Calculated properties

GaSeBr (R3m, No. 160), F_Se center
functional: the study of a defect in HSE06 (with r2SCAN+rVV10's lattice and size correction)
F's donor level below the conduction-band bottom, by HSE06: 0.85 eV
defect's acceptor level by HSE06, above the valence-band top: 1.82 eV
defect's deepest level by HSE06, from the nearer band edge: 0.85 eV